{"compound": "Ti2NiPtAl10", "space_group": "I4/mmm, No. 139", "method": "MS-PBEl", "calculated band gap [eV]": 0.00}
{"compound": "IrNi2(001) slab", "space_group": "I4/mmm, No. 139", "system": "slab thickness = 15.4 Å", "method": "HSE06 hybrid DFT", "calculated band gap [eV]": 0.00}
{"compound": "SrNiSi", "space_group": "P2_13, No. 198", "method": "HSE06 hybrid DFT", "calculated band gap [eV]": 0.00}
{"compound": "Zr4ZnSb", "space_group": "P4/mcc, No. 124", "method": "SG4", "calculated band gap [eV]": 0.00}